{"formula": "K2ThRu4Si2P2", "sg": "I4/mmm", "xc": "r2SCAN+rVV10", "E_f [eV/atom]": -0.78}
{"formula": "strontium vanadium oxide Sr2V3O9", "sg": "Cc, No. 9", "xc": "r2SCAN+U", "E_f [eV/atom]": -2.85}
{"formula": "RbCaH3", "sg": "Pm-3m", "xc": "r²SCAN", "E_f [eV/atom]": -0.50}
{"formula": "titanium cobalt gallium silicide TiCoGa4Si", "sg": "P4/mmm, No. 123", "xc": "r²SCAN", "E_f [eV/atom]": -0.22}
{"formula": "yttrium germanide Y4Ge3", "sg": "I-43d, No. 220", "xc": "r2SCAN+rVV10", "E_f [eV/atom]": -1.03}
{"formula": "CaZnSiO4", "sg": "Pnma, No. 62", "xc": "HSEsol", "E_f [eV/atom]": -2.73}
{"formula": "Ca2Pd3Ag14", "sg": "R-3m", "xc": "r²SCAN", "E_f [eV/atom]": -0.16}
{"formula": "tin vanadium oxide SnV6O12", "sg": "R-3, No. 148", "xc": "r²SCAN", "E_f [eV/atom]": -2.48}
{"formula": "V2MoO8", "sg": "Cmm2", "xc": "r2SCAN+rVV10", "E_f [eV/atom]": -2.31}
{"formula": "Ni13Pd5In6N4", "sg": "P4/mmm", "xc": "r²SCAN", "E_f [eV/atom]": -0.21}
{"formula": "K3Mg2SbO6", "sg": "C2/m, No. 12", "xc": "r2SCAN+rVV10", "E_f [eV/atom]": -2.21}
{"formula": "sodium titanium oxide NaTi5O4", "sg": "P6_3/mmc, No. 194", "xc": "r2SCAN+rVV10", "E_f [eV/atom]": -2.22}
{"formula": "VFePt2 intermetallic", "sg": "Pmmn, No. 59", "xc": "r²SCAN", "E_f [eV/atom]": -0.55}
{"formula": "Na4Pt7Ga6", "sg": "Im-3m", "xc": "r²SCAN", "E_f [eV/atom]": -0.58}
{"formula": "AgBiF4", "sg": "Cm", "case": "no spin", "xc": "r2SCAN0", "E_f [eV/atom]": -2.15}
{"formula": "inverse spinel Zn2SnO4", "sg": "Imma, No. 74", "xc": "r2SCANh", "E_f [eV/atom]": -1.73}
{"formula": "ordered In1.5Al0.5O3", "sg": "Ia-3, No. 206", "xc": "r²SCAN", "E_f [eV/atom]": -2.15}
{"formula": "rubidium tantalum tungsten sulfide Rb3Ta3W13S32", "sg": "P-6m2, No. 187", "xc": "r2SCAN+rVV10", "E_f [eV/atom]": -1.06}
{"formula": "Li3Ag5Cd8In8S24", "sg": "P2, No. 3", "xc": "r²SCAN", "E_f [eV/atom]": -0.77}
{"formula": "ordered Hg0.5Cd0.5Te0.2Se0.2S0.6", "sg": "I-4, No. 82", "xc": "r2SCAN+rVV10", "E_f [eV/atom]": -0.46}
{"formula": "AgMn12Se12At", "sg": "P1, No. 1", "xc": "HSE06", "E_f [eV/atom]": -0.98}
{"formula": "Cs2K2Ba5O7", "sg": "P-3m1", "xc": "r2SCAN+rVV10", "E_f [eV/atom]": -2.19}
{"formula": "niobium mercury carbide Nb2HgC", "sg": "P-3m1, No. 164", "xc": "r²SCAN", "E_f [eV/atom]": -0.41}
{"formula": "scandium zirconium nitride ScZr2N2", "sg": "R-3m, No. 166", "xc": "r2SCAN+rVV10", "E_f [eV/atom]": -1.72}
{"formula": "ordered K0.5Na1.5BaO2", "sg": "P2_1/m, No. 11", "xc": "r2SCAN+rVV10", "E_f [eV/atom]": -1.91}
{"formula": "scandium niobium nitride ScNbN2", "sg": "P6_3/mmc, No. 194", "xc": "PBEsol", "E_f [eV/atom]": -1.84}
{"formula": "platinum niobium nitride Pt2Nb11N10", "sg": "R3m, No. 160", "xc": "r²SCAN", "E_f [eV/atom]": -1.21}
{"formula": "Li6CdGe3Te2S8", "sg": "C2, No. 5", "xc": "r²SCAN", "E_f [eV/atom]": -0.94}
{"formula": "HfZnAsN", "sg": "Pmmn, No. 59", "xc": "r²SCAN", "E_f [eV/atom]": -1.06}
{"formula": "potassium platinum telluride K2PtTe2", "sg": "Immm, No. 71", "xc": "r2SCAN+rVV10", "E_f [eV/atom]": -0.94}
{"formula": "Ca7La16BeSn8O48", "sg": "P1, No. 1", "xc": "r²SCAN", "E_f [eV/atom]": -3.06}
{"formula": "calcium magnesium zinc oxide Ca7MgZn8O16", "sg": "P1, No. 1", "xc": "r2SCANh", "E_f [eV/atom]": -2.36}